* InGaZnO4 (amorphous, quench rate = 3 K/ps), In atom (bonded to 6 O at 2.10 to 2.37 Å), quenched sample no. 3, free of defects: r2SCAN with semicore states (remark: such values missed their lab check, which had only other elements; a learned potential made the glass) ¹¹⁵In quadrupolar coupling constant C_Q 189 MHz
* alpha-Al2O3, F atom occupying an O lattice site, net charge +1 e: DFT-PBEsol separation between the fluorine atom and each of its 2 nearest aluminum atoms 1.94 Å, stretching force constant between fluorine and each of its 2 nearest aluminum atoms 1.4 eV/Å², 3rd to 4th shortest F–Al interatomic distance 2.18 Å, F–Al stretching force constant for the 3rd to 4th nearest Al atoms -1.4 eV/Å²